We ran transition-state theory on optB88-vdW//r2SCAN+rVV10 on the reaction N-H* + MoCl5 → N-MoCl4* + HCl at a full inhibitor layer of phenol (bound by phenol → C6H5O* + H*; 1.7 per nm²), less one molecule per cell, on amorphous Si3N4 with 4.3 NH2 and 4.3 NH per nm² (1.16 nm² cell, gas at 10 Pa) (remark: not checked against measurements; its edge-sharing tetrahedra may be unusually reactive; its electronic state is in doubt; one patch of a glass that a learned potential made; the slab has a lower form; with estimated vibrations) and found that its log₁₀ of the net reaction rate per surface site (s⁻¹) at 250 °C, side reactions ignored is 4.1, its log₁₀ of the net reaction rate per surface site (s⁻¹) at 400 °C, side reactions ignored is 4.0 and its log₁₀ of the net reaction rate per surface site (s⁻¹) at 550 °C, side reactions ignored is 3.6.
We ran transition-state theory on rev-vdW-DF2//r2SCAN+rVV10 on the reaction [C6H5O]* + MoCl5 → Cl* + [C6H5O]MoCl4 at a full inhibitor layer of phenol (bound by phenol + OH* → C6H5O* + H2O; 4.1 per nm²), less one molecule per cell, on amorphous SiO2 film surface with an areal OH density of 4.1/nm² (1.45 nm² cell, gas at 10 Pa) (remark: not checked against measurements; an unconfirmed saddle; one patch of a glass that a learned potential made; the slab has a lower form; with estimated vibrations) and found that its log₁₀ of the net reaction rate per surface site (s⁻¹) at 250 °C, side reactions ignored is -11.2, its log₁₀ of the net reaction rate per surface site (s⁻¹) at 400 °C, side reactions ignored is -9.1 and its log₁₀ of the net reaction rate per surface site (s⁻¹) at 550 °C, side reactions ignored is -7.6.
When the reaction C4H9S* → C4H8 + SH* at a full inhibitor layer of butanethiol (bound by BuSH → C4H9S* + ½ H2; 5.6 per nm²) on clean (110) surface of copper (1.08 nm² cell) is calculated with transition-state theory on optB88-vdW//r2SCAN+rVV10 (remark: r2SCAN+rVV10 missed its lab check on layers' densities and losses; other bonds change too; with estimated vibrations), the forward Arrhenius activation energy at 250 °C is 1.58 eV and the log10[k₊ (s⁻¹)] for the forward reaction at 250 °C is -1.7.
We ran r2SCAN+rVV10 on the reaction Ru(PhEt)(Et-chd) → C16H21Ru* + H* (by C-H scission; Ru(PhEt)(Et-chd) = (1-ethyl-1,4-cyclohexadiene)(ethylbenzene)ruthenium) on TiN(111) ending in a complete oxygen layer at the would-be nitrogen sites, with every third O atom bonded to H (0.93 nm² cell) (remark: crowded by its periodic images) and found that its atoms-in-molecules (AIM) charge of the reacting C atom at the transition state is -0.07 e and its atoms-in-molecules (AIM) charge of the reacting H atom at the transition state is 0.59 e.
When the reaction O-[C6H11]* + MoO2Cl2 → O-MoOCl2(O[C6H11])* at a full inhibitor layer of 3-hexyne (bound by hexyne + H* → C6H11*; 2.5 per nm²), less one molecule per cell, on amorphous HfO2 film surface with an areal OH density of 6.7/nm² (1.19 nm² cell) is calculated with r2SCAN+rVV10 (remark: not checked against measurements; from a constrained structure, not a true saddle; one patch of a glass that a learned potential made), the transition-state energy relative to the separated reactants is 0.64 eV and the ΔE‡ (from the adsorbed state) is 1.60 eV.
When the reaction [C6H6N]* + HfCp2Me2 → Me* + [C6H6N]Hf(C5H5)2Me* (HfCp2Me2 = bis(cyclopentadienyl)dimethylhafnium) at a full inhibitor layer of aniline (bound by aniline → C6H6N* + ½ H2; 1.9 per nm²), less one molecule per cell, on clean (0001) surface of ruthenium (1.57 nm² cell) is calculated with optB88-vdW//r2SCAN+rVV10 (remark: not checked against measurements; from a constrained structure, not a true saddle), the transition-state energy relative to the separated reactants is -0.72 eV and the ΔE‡ (from the adsorbed state) is 0.54 eV.
We ran optB88-vdW//r2SCAN+rVV10 on the reaction C2F3O* + H2O → C2HF3O + OH* at a full inhibitor layer of CF3COOH (bound by CF3COOH → C2OF3* + O* + ½ H2; 3.4 per nm²) on clean (110) surface of tungsten (1.48 nm² cell) (remark: r2SCAN+rVV10 missed its lab check on layers' densities and losses) and found that its ΔE‡ (from the adsorbed state) is 0.87 eV, its transition-state energy relative to the separated reactants is 0.04 eV, its reaction energy to the adsorbed products, relative to the separated reactants is -0.58 eV, its ΔE_rxn (separated reactants → separated products) is 0.63 eV, its reaction energy from the separated reactants to the separated products, with the surface annealed is 0.52 eV and its by-product desorption energy is 1.22 eV.
We ran optB88-vdW//r2SCAN+rVV10 on the reaction Si-H* + Hf(MeCp)2Me(OMe) → Si-Hf(MeCp)2(OMe)* + CH4 (Hf(MeCp)2Me(OMe) = methoxo(methyl)bis(methylcyclopentadienyl)hafnium) on Si(100)-(2×1) surface with one NH2 and one H per dimer and all NH2 groups aligned on one side of the row (1.18 nm² cell) (remark: not checked against measurements) and found that its ΔE_rxn (separated reactants → separated products) is -0.83 eV and its reaction energy from the separated reactants to the separated products, with the surface annealed is -1.03 eV.
We ran transition-state theory on rev-vdW-DF2//r2SCAN+rVV10 on the reaction MoF5* + H2 → MoHF4* + HF on disordered RuO2 layer on Ru(0001), with 3.8 OH per nm² (a model of ruthenium's native oxide), carrying the product of O-H* + MoF6 → O-MoF5* + HF (1.57 nm² cell, gas at 10 Pa) (remark: not checked against measurements; its electronic state is in doubt; one patch of a glass that a learned potential made; the precursor's own reaction is doubtful; the product isn't quite the equation's) and found that its log₁₀ of the net reaction rate per surface site (s⁻¹) at 150 °C, side reactions ignored is -11.5, its log₁₀ of the net reaction rate per surface site (s⁻¹) at 250 °C, side reactions ignored is -8.7, its log₁₀ of the net reaction rate per surface site (s⁻¹) at 350 °C, side reactions ignored is -6.9 and its log₁₀ of the net reaction rate per surface site (s⁻¹) at 450 °C, side reactions ignored is -5.6.
When the reaction AlCl3 → AlCl* + Cl* + Cl* (in which further bonds part too) on bare Mo(110) (1.12 nm² cell) is calculated with rev-vdW-DF2//r2SCAN+rVV10 (remark: not checked against measurements; other bonds change too), the reaction energy to the adsorbed products, relative to the separated reactants is -3.55 eV.
We ran transition-state theory on optB88-vdW//r2SCAN+rVV10 on the reaction [C6H6N]* + Ta(NMe2)5 → NMe2* + [C6H6N]Ta(NMe2)4* (Ta(NMe2)5 = pentakis(dimethylamido)tantalum) at a full inhibitor layer of aniline (bound by aniline → C6H6N* + ½ H2; 3.9 per nm²) on bare c-TaN(100) (distorted) (1.54 nm² cell, gas at 10 Pa) (remark: not checked against measurements; from a constrained structure, not a true saddle; its electronic state is in doubt; the final products' energy is unknown; the ideal slab's distortion is peculiar to this cell; with estimated vibrations) and found that its log₁₀ of the net reaction rate per surface site (s⁻¹) at 150 °C, side reactions ignored is -87.2, its log₁₀ of the net reaction rate per surface site (s⁻¹) at 250 °C, side reactions ignored is -71.6 and its log₁₀ of the net reaction rate per surface site (s⁻¹) at 350 °C, side reactions ignored is -61.0.
When the reaction Mo(CO)3(cht·H)* + H2 → MoH(CO)3* + cht·H2 on product state of O-H* + Mo(cht)(CO)3 → O-Mo(CO)3(cht·H)* on amorphous TiO2 with 4.1 OH per nm² (1.46 nm² cell, gas at 10 Pa) is calculated with transition-state theory on ωB97M-V//r2SCAN+rVV10 (remark: not checked against measurements; one patch of a glass that a learned potential made; with estimated vibrations), the base-10 logarithm of the unimolecular rate constant from the adsorbed state in s⁻¹ at 250 °C is 0.9.